Computed values

monoclinic HfTa3C4 (space group No. 12) by DFT-r2SCAN => shortest distance from Ta to its first shell of neighbours 2.226 Å, longest distance from Ta to its first shell of neighbours 2.254 Å